First-principles data

Q: What does r²SCAN give for the Ta-F complex formed by replacing two Cu atoms with one Ta and one F in Cu (copper) (Fm-3m) (supercell of 108 sites, pair distance 2.01 Å, ideal sites 2.53 Å apart, 4 shared host neighbours) (remark: this method missed its lab check on indium's pairs in Cu and Ag; the interaction reaches far, so further shells and periodic images may matter)?
A: The binding energy (positive if they attract) is 0.582 eV.

Q: What does RPBE on rescaled r2SCAN geometries give for a pair of hydrogen and oxygen interstitials in Mo (molybdenum) (Im-3m) (108-site supercell, pair separation 2.29 Å, 1 common host neighbor, H coordinated by 4 Mo and O by 4 Mo) (remark: not checked against measurements)?
A: The binding energy (positive if they attract) is 0.211 eV.

Task: estimate the r²SCAN result for a pair of chlorine atoms substituting for ruthenium in off-center positions in Ru (ruthenium) (P6<sub>3</sub>/mmc) (96-site supercell, 2.81 Å apart on lattice sites 2.65 Å apart, no shared host neighbours, each Cl beside 4 Ru) (remark: this method missed its lab check on indium's pairs in Cu and Ag; may include binding to the vacancy beside Cl).
Answer: binding energy (positive if they attract) 1.209 eV